r2SCAN with HSE06 band edges gives substitutional Mg on the Cu site in Cu2CdSnSe2S2 (C2, No. 5) (under the most favorable growth conditions for the defect) a formation energy with Fermi level in mid gap of 0.39 eV. r2SCAN with HSE06 band edges gives O on F's site in Sr5V3O12F (P63/m) (in the growth that favours it most) (remark: further charges may be stable) a formation energy with Fermi level in mid gap of 0.71 eV. r2SCAN with HSE06 band edges predicts that substitutional Sb on the Ge site in yavapaiite-type BaGe(PO4)2 (under the most favorable growth conditions for the defect) has a formation energy with Fermi level at valence band top (charge +1) of -2.84 eV, a formation energy with Fermi level at valence band top (charge 0) of 1.35 eV and a formation energy with Fermi level at valence band top (charge -1) of 4.85 eV. r2SCAN with HSE06 band edges gives substitutional Cl on the S site in AgPS (Pnma, No. 62) (under the most favorable growth conditions for the defect) a formation energy with Fermi level at valence band top (charge +1) of 0.69 eV, a formation energy with Fermi level at valence band top (charge 0) of 1.39 eV and a formation energy with Fermi level at valence band top (charge -1) of 1.55 eV. r2SCAN gives migration of the Zr_B–V_B pair in zinc-blende BAs (F-43m, No. 216) (doubly negative) a migration barrier (in all three dimensions) of 2.91 eV. r2SCAN+rVV10 predicts that a (10-10)-oriented surface of tin telluride Sn4Te5 (P-3m1, No. 164) (Te (out of SnTe2) termination above SnTe (out of SnTe2) and Sn2Te) has a tensile surface stress averaged over directions of 0.4 N/m. r2SCAN predicts that a neutral Ti-site vacancy in ordered Ba0.875Sr0.125TiO3 (I4mm, No. 107) (8c position, (x, y, z) = (0.25, 0.25, 0.88), titanium-rich environment) has a defect formation energy of 13.43 eV. r2SCAN+rVV10 gives the rhodium vanadium telluride RhVTe4 (P2/m, No. 10) an exfoliation energy of 26.2 meV/Å², an exfoliation energy of 111 meV/atom, an exfoliation energy without relaxing the layer of 35.5 meV/Å², an exfoliation energy from a better stacking of 26.8 meV/Å² and a layer states at Fermi level of 0.49 per eV per atom.